First-principles data

Tm2Pt (0 1 1) [Pnma, #62] / DFT (r2SCAN) / WF 2.95 eV
V4ZnSi7 [C2/c], (26-1) surface / DFT (r2SCAN) / WF 4.41 eV
Cs2NiPt3Ge4 (0 0 1) [I212121, #24], no spin / DFT (r2SCAN) / WF 1.13 eV
Zr4BN (0 0 1) [P4122, #91] / DFT (r2SCAN) / WF 3.60 eV
CoGa2Al (1 1 0) [Cmcm, #63] / DFT (r2SCAN) / WF 4.36 eV
Pt2In3 (10-10) [P-3m1, #164] / DFT (r2SCAN) / WF 4.31 eV
Ni5Ge3 [C2/c], (21-1) surface, no spin / DFT (r2SCAN) / WF 4.84 eV
Er2RhSi3 (1 1 3) [Fddd, #70] / DFT (r2SCAN) / WF 3.56 eV
CaPt2Al2 (1 0 1) [I4/mmm, #139] / DFT (r2SCAN) / WF 3.25 eV
RhPtSb (0 1 3) [Pnma, #62] / DFT (r2SCAN) / WF 4.76 eV
Ho2AlGe2 (0 1 1) [Immm, #71] / DFT (r2SCAN) / WF 3.49 eV
Fe2Pt3Al (2 0 -1) [P2/m, #10] / DFT (r2SCAN) / WF 4.95 eV
Ir3Si4 (0 1 1) [Pnma, #62] / DFT (r2SCAN) / WF 4.81 eV
Dy3Ni3Cu (1 3 0) [Cmcm, #63], no spin / DFT (r2SCAN) / WF 3.30 eV
Pb4LaTe5 (0 0 1) [I4/mmm, #139] / DFT (r2SCAN) / WF 3.19 eV
NaY2S3 (0001) [P63/mmc, #194] / DFT (r2SCAN) / WF 1.07 eV